## a-GaZnO (Ga:Zn = 1:5), Ga atom (with a share of the trapped electrons; neighbours O at 1.85, 1.93 and 1.96 Å; nearest metal Ga at 2.58 Å; 1.58 Å from the defect) at an O vacancy holding one H (charge -1; as H on metal; the missing O was bonded to 2 Ga and 1 Zn; nearest metals Ga at 1.4 Å, Ga at 1.6 Å, Zn at 1.7 Å, Zn at 3.2 Å and Zn at 3.3 Å)
DFT (r2SCAN) results
remark: not checked against measurements; a learned potential made the glass; it may ionize in a larger cell; metals trap two of the electrons, and in HSE06 such forms are almost never as stable as charge +1; without the cell's charged background, about 0.2 eV higher per unit of positive charge; with the core hole its sign may differ
initial-state Ga 1s core-level shift (CLS) from the mean Ga binding energy in the defect-free film: -0.18 eV
defect-induced initial-state shift in the Ga 1s binding energy of the same atom: -0.21 eV

## amorphous mixed oxide of indium, gallium and zinc in the atomic proportions 1:4:1, Ga atom (bonded to 5 O; 3.64 Å from the defect) (the higher in shift of 2 such) at interstitial H (charge +1; as a hydroxyl; nearest metals Ga at 2.4 Å, Ga at 2.4 Å, Ga at 2.8 Å, Zn at 2.9 Å and Ga at 3.0 Å)
DFT (r2SCAN) results
remark: not checked against measurements; a learned potential made the glass; without the cell's charged background, about 0.2 eV higher per unit of positive charge; with the core hole its sign may differ
initial-state Ga 1s core-level shift (CLS) from the mean Ga binding energy in the defect-free film: -0.17 eV
defect-induced initial-state shift in the Ga 1s binding energy of the same atom: -0.03 eV

## a-InGaZnO₄ model prepared by cooling at 3 K/ps, Ga atom (bonded to 4 O; 3.39 Å from the defect) at an O vacancy with one H 3.7 Å away (charge -1; as H on metal; the missing O was bonded to 1 In, 1 Ga and 2 Zn; the metals nearest to the vacant site are Ga at 1.2 Å, Ga at 1.7 Å, Ga at 2.8 Å, Zn at 3.0 Å and In at 3.3 Å)
DFT (r2SCAN) results
remark: not checked against measurements; a learned potential made the glass; it may ionize in a larger cell; metals trap two of the electrons, and in HSE06 such forms are almost never as stable as charge +1; without the cell's charged background, about 0.2 eV higher per unit of positive charge; with the core hole its sign may differ
initial-state Ga 1s core-level shift (CLS) from the mean Ga binding energy in the defect-free film: -0.26 eV
defect-induced initial-state shift in the Ga 1s binding energy of the same atom: 0.07 eV

## a-InGaO (In:Ga = 1:2), Ga atom (bonded to 5 O; 3.52 Å from the defect) at interstitial H (charge -1; as H on metal; nearest metals In at 1.8 Å, Ga at 1.9 Å, Ga at 2.6 Å, In at 2.7 Å and Ga at 3.2 Å)
DFT (r2SCAN) results
remark: not checked against measurements; a learned potential made the glass; usually not the lowest form at this charge; without the cell's charged background, about 0.2 eV higher per unit of positive charge; with the core hole its sign may differ
initial-state Ga 1s core-level shift (CLS) from the mean Ga binding energy in the defect-free film: -0.20 eV
defect-induced initial-state shift in the Ga 1s binding energy of the same atom: -0.07 eV